Calculations on monoclinic Bi4Cs3RbSn4 (space group Cm) with vdW-DF (remark: doubtful: it includes the strain energy of another functional's geometry) yield an E_form of -0.41 eV/atom.